Calculated properties

[HISS] LaCo2BP in I4mm, lanthanum-site yttrium, 1 out of 5: density of electronic states g(E) within roughly 0.4 eV on either side of the Fermi level = 0.306 states/eV per atom
[r2SCAN meta-GGA] GdPd4In in F-43m: density of electronic states g(E) within roughly 0.4 eV on either side of the Fermi level = 0.480 states/eV per atom, spin polarisation of the electronic states near the Fermi level = 6.29 %, maximum site-projected spin moment = 6.817 μB
[DFT (PBEsol)] CuAu-type NiPt, nickel-site chromium, 1 out of 16: density of electronic states g(E) within roughly 0.4 eV on either side of the Fermi level = 1.510 states/eV per atom, spin polarisation of the electronic states near the Fermi level = -22.71 %, net magnetic moment of the simulation cell (spin only) = 14.18 μB, maximum site-projected spin moment = 1.521 μB
[TM] K2Sc2Bi2Se in I4/mmm: density of electronic states g(E) within roughly 0.4 eV on either side of the Fermi level = 0.298 states/eV per atom
[r2SCAN+D3(BJ)] ZrTa2 in P63/mmc: density of electronic states g(E) within roughly 0.4 eV on either side of the Fermi level = 1.390 states/eV per atom
[HSE06 hybrid DFT] CoPdAs6 in C2/m, neutral Pd vacancy, 32-atom cell: density of electronic states g(E) within roughly 0.4 eV on either side of the Fermi level = 0.215 states/eV per atom
[BEEF-vdW] MgNbPd6 in P4/mmm: density of electronic states g(E) within roughly 0.4 eV on either side of the Fermi level = 0.513 states/eV per atom
[r2SCAN meta-GGA] ZrPd6Bi in P4/mmm, neutral Zr-on-Pd antisite (next to 8 Pd and 4 Zr), 32-atom cell: density of electronic states g(E) within roughly 0.4 eV on either side of the Fermi level = 0.549 states/eV per atom
[HSE12s] SrCaRu2O6 in Amm2: density of electronic states g(E) within roughly 0.4 eV on either side of the Fermi level = 0.265 states/eV per atom
[HSE06 hybrid DFT] Rh4LiSn7 in C2/m, close dopant pair: density of electronic states g(E) within roughly 0.4 eV on either side of the Fermi level = 0.367 states/eV per atom
[DFT (PBEsol)] Ca2CuZn4Ge3 in C222, germanium-site silicon (4-fold site), 1 out of 9: density of electronic states g(E) within roughly 0.4 eV on either side of the Fermi level = 0.260 states/eV per atom
[HSE06 hybrid DFT] MgMoPt6 in P4/mmm, magnesium-site cadmium, 1 out of 4: density of electronic states g(E) within roughly 0.4 eV on either side of the Fermi level = 0.472 states/eV per atom
[r2SCAN meta-GGA] WMoC2 in Imm2, S substituting for C (next to 4 Mo and 2 W), 1 in 16: density of electronic states g(E) within roughly 0.4 eV on either side of the Fermi level = 0.165 states/eV per atom
[r2SCAN+D3(BJ)] NbW3S7Se in Cm, As substituting for S (site 4 of 7), 1 in 14: density of electronic states g(E) within roughly 0.4 eV on either side of the Fermi level = 0.280 states/eV per atom
[HSE06 hybrid DFT] WRh6Sn in P4/mmm: density of electronic states g(E) within roughly 0.4 eV on either side of the Fermi level = 0.416 states/eV per atom
[r2SCAN+rVV10] Mn4Fe2GeSi in P-4m2, neutral Si-on-Mn antisite (site 3 of 3), 32-atom cell: density of electronic states g(E) within roughly 0.4 eV on either side of the Fermi level = 0.611 states/eV per atom, spin polarisation of the electronic states near the Fermi level = -2.94 %, net magnetic moment of the simulation cell (spin only) = 60.66 μB, maximum site-projected spin moment = 3.378 μB
[HSE06 hybrid DFT] PtZn3 in Pm-3m, platinum-site manganese, 1 out of 8: density of electronic states g(E) within roughly 0.4 eV on either side of the Fermi level = 0.228 states/eV per atom, spin polarisation of the electronic states near the Fermi level = 6.71 %, net magnetic moment of the simulation cell (spin only) = 3.754 μB, maximum site-projected spin moment = 4.203 μB
[r2SCAN meta-GGA] hexagonal ZrO, zirconium-site indium (6-fold site), 1 out of 18: density of electronic states g(E) within roughly 0.4 eV on either side of the Fermi level = 0.180 states/eV per atom
[BEEF-vdW] SrSc2FeO6 in R-3: density of electronic states g(E) within roughly 0.4 eV on either side of the Fermi level = 0.350 states/eV per atom, spin polarisation of the electronic states near the Fermi level = -96.06 %, maximum site-projected spin moment = 1.805 μB
[rVV10] NbAu2 in P6/mmm, Zr substituting for Au, 8.33% Zr: density of electronic states g(E) within roughly 0.4 eV on either side of the Fermi level = 0.693 states/eV per atom
[r2SCAN meta-GGA] Ba2Au4Sn3Sb in C222: density of electronic states g(E) within roughly 0.4 eV on either side of the Fermi level = 0.439 states/eV per atom
[DFT (PBEsol)] Ta4NbW11 in P-4m2, Hf substituting for W (site 2 of 7), 4.55% Hf: density of electronic states g(E) within roughly 0.4 eV on either side of the Fermi level = 0.529 states/eV per atom
[optB88-vdW] Mg3IrZn8 in P3m1, magnesium-site silver (next to 4 Mg and 12 Zn), 1 out of 9: density of electronic states g(E) within roughly 0.4 eV on either side of the Fermi level = 0.245 states/eV per atom
[HSE06 hybrid DFT] Nb5Mo5Si6 in P1, neutral interstitial nitrogen, supercell size: 32 atoms: density of electronic states g(E) within roughly 0.4 eV on either side of the Fermi level = 0.440 states/eV per atom